First-principles data

When an isolated sheet of ordered AgBr0.5Cl1.5 (Pm) (5 layers) is calculated with DFT-LDA, the N(E) within ~0.2 eV of E_F is 0.767 states/eV per atom. When a (1 0 0)-oriented BaNi3P2 surface (C2/m) (13.2 Å film) is calculated with HSE06 hybrid DFT, the N(E) within ~0.2 eV of E_F is 0.475 states/eV per atom. We ran HSE06 hybrid DFT on TaIr4Al5 (P4/mmm) and found that its N(E) within ~0.2 eV of E_F is 0.150 states/eV per atom. When a (1 0 1)-oriented Ca5Zn4Ga surface (P4/mmm) (10.6 Å film) is calculated with HSE06 hybrid DFT, the N(E) within ~0.2 eV of E_F is 0.443 states/eV per atom. When PtCu3 (P63/mmc) is calculated with TM, the N(E) within ~0.2 eV of E_F is 0.365 states/eV per atom. We ran r2SCAN+SOC on SrLa2 (I4/mmm) and found that its N(E) within ~0.2 eV of E_F is 1.203 states/eV per atom and its ⟨v_F⟩ is 2.872 10⁵ m/s. When a (11-20)-oriented AgCu2 surface (P-3m1) (6.7 Å film) is calculated with DFT (PBEsol) (remark: doubtful: the k-mesh, or the interpolation on it, may be too coarse), the N(E) within ~0.2 eV of E_F is 0.265 states/eV per atom. When a (0 1 0)-oriented Ta2NbW3 surface (Cmmm) (20.4 Å film) is calculated with HSE12, the N(E) within ~0.2 eV of E_F is 0.647 states/eV per atom. When the (001) surface of TaNb2O6 (P42/mnm) (4.4 Å film) is calculated with r2SCAN+D3(BJ), the N(E) within ~0.2 eV of E_F is 0.576 states/eV per atom. When TaPd2Zn (P4/mmm) is calculated with DFT (PBEsol), the N(E) within ~0.2 eV of E_F is 0.474 states/eV per atom, the ⟨v_F⟩ is 5.362 10⁵ m/s, the G_H is 80.95 GPa, the Young's modulus (Voigt–Reuss–Hill average) is 213.3 GPa, the single-crystal elastic constant C11 is 333.0 GPa and the single-crystal elastic constant C12 is 103.6 GPa. When a (1 0 0)-oriented LaCuIn3 surface (I4mm) (6.8 Å film) is calculated with GAM (remark: doubtful), the N(E) within ~0.2 eV of E_F is 0.649 states/eV per atom. We ran DFT (PBEsol) on a (1 0 0)-oriented V5Pd7 surface (C2/m) (12.2 Å film) and found that its N(E) within ~0.2 eV of E_F is 1.180 states/eV per atom. When a (11-20)-oriented Ti4AuZnC2 surface (P-6m2) (6.1 Å film) is calculated with HSE06 hybrid DFT, the N(E) within ~0.2 eV of E_F is 0.423 states/eV per atom. We ran GAM on a (100)-cut slab of Ca2Ir2In (about 10 Å thick (on the ordered crystal's own axes), with Y for the outermost Ca) and found that its N(E) within ~0.2 eV of E_F is 0.522 states/eV per atom. When a (10-11)-cut slab of Cr8Ru5 (about 8 Å thick) is calculated with DFT (PBEsol), the N(E) within ~0.2 eV of E_F is 1.220 states/eV per atom. When BaPt2As (I-42d) is calculated with HSE06 hybrid DFT, the N(E) within ~0.2 eV of E_F is 0.170 states/eV per atom. We ran HSEsol on the (100) surface of MgLaCu2Al (I-4m2) (8.3 Å film) (remark: doubtful) and found that its N(E) within ~0.2 eV of E_F is 0.646 states/eV per atom. When a (1 0 1)-oriented MgTaN2 surface (I41/amd) (11.5 Å film) is calculated with HSE06 hybrid DFT, the N(E) within ~0.2 eV of E_F is 0.182 states/eV per atom. When a (0001)-oriented Ru5Ni2 surface (R-3m) (14.8 Å film) is calculated with r2SCAN+SOC, the N(E) within ~0.2 eV of E_F is 1.316 states/eV per atom. We ran TM on a (0001)-oriented Rh2Pt surface (P-3m1) (6.6 Å film) and found that its N(E) within ~0.2 eV of E_F is 2.057 states/eV per atom. When Mg2Zr2Ti (I4/mmm) is calculated with SCAN+rVV10, the N(E) within ~0.2 eV of E_F is 0.618 states/eV per atom. We ran r2SCAN+SOC on the (110) surface of Zr2VN2 (C2/m) (4.1 Å film) and found that its N(E) within ~0.2 eV of E_F is 0.530 states/eV per atom. When a (0 1 0)-oriented Au2Ag3 surface (Fdd2) (10.5 Å film) is calculated with HSE06 hybrid DFT (remark: doubtful: a label or description may not fit the structure that was computed), the N(E) within ~0.2 eV of E_F is 0.241 states/eV per atom. When CoCuInBi (Pmc21) is calculated with BEEF-vdW, the N(E) within ~0.2 eV of E_F is 0.714 states/eV per atom. We ran DFT (PBEsol) on a (1 0 0)-oriented IrPt surface (P4/nmm) (9.6 Å film) and found that its N(E) within ~0.2 eV of E_F is 1.431 states/eV per atom. We ran r2SCAN meta-GGA on a (1 0 0)-oriented ZrTaAg surface (P4/nmm) (5.1 Å film) and found that its N(E) within ~0.2 eV of E_F is 0.981 states/eV per atom. When Al5Si (P-62m) is calculated with HSE06 hybrid DFT, the N(E) within ~0.2 eV of E_F is 0.397 states/eV per atom. We ran HSEsol on a (010) film of LaCo2Zn5 (about 7 Å thick (on the ordered crystal's own axes), with Cd for the outermost Zn) and found that its N(E) within ~0.2 eV of E_F is 0.452 states/eV per atom. We ran r2SCAN meta-GGA on a (1 0 0)-oriented Ti3Zr2C2N3 surface (C2/m) (17.9 Å film) and found that its N(E) within ~0.2 eV of E_F is 0.349 states/eV per atom. We ran r2SCAN meta-GGA on Zr2TiNbN4 (P-6m2) and found that its N(E) within ~0.2 eV of E_F is 0.406 states/eV per atom. We ran HISS on a (11-20)-oriented ScAuIn surface (P-6m2) (4.7 Å film) (remark: doubtful) and found that its N(E) within ~0.2 eV of E_F is 0.895 states/eV per atom. When a (1 1 0)-oriented SnAu surface (Pm-3m) (9.9 Å film) is calculated with PBEsol+SOC, the N(E) within ~0.2 eV of E_F is 0.463 states/eV per atom.